Simulation summary

## MgO(100)/Cu₂CdGeTe₄(001) heterointerface
r2SCAN+rVV10 with HSE06 band edges results
valence offset (film less substrate): -2.17 eV
conduction offset (film less substrate): 4.00 eV

## Zr/InAs(110) interface
r2SCAN with HSE06 band edges results
remark: this method failed a lab check: a barrier's change between two contacts on one III–V crystal; this method failed a lab check: a barrier's change between two nitrides or other such compounds on Si or Ge
electron barrier: -0.418 eV
hole barrier: 0.667 eV

## MoB(001)/CaO(100) interface
r2SCAN+rVV10 results
remark: this method failed a lab check: work of separation
work of separation: 0.873 J/m²

## CaZnF₄(001)/CaTiO₃(010) interface
r2SCAN+rVV10 results
work of separation: 1.54 J/m²
shortest distance across: 1.99 Å
interface dipole: 2.05 eV